DFT results

Calculations on AlNY3 in Pm-3m, no. 221 with optB86b-vdW yield a computed Eg of 0.00 eV.